DFT results

Pt3Pb3Bi4 (space group P4/m), (001) surface; r2SCAN; E_surf: 0.50 J m-2
orthorhombic YAsTe (space group Pnma, orthorhombic); the study of doping limits (r2SCAN+rVV10, against HSE06's band edges); E_C − E_F at the n-type doping limit: -0.40 eV; E_F − E_V at the p-type doping limit: -0.60 eV; lesser of the p-type doping limit above E_V and the n-type doping limit below E_C: -0.60 eV
Bi3Sb2S2 (space group R-3m); r2SCAN+rVV10; magnetization M: 0.00 Bohr magnetons per atom
hexagonal Pd12Cu3Sb4 (space group P63/m, hexagonal), (0001) slab; PET-MAD, on structures that it relaxed and DFT didn't (remark: on (0001), with the saddle 0.16 eV below the gas); activation energy for dissociative chemisorption of H2(g) (ML potential energies and geometries): 0.00 eV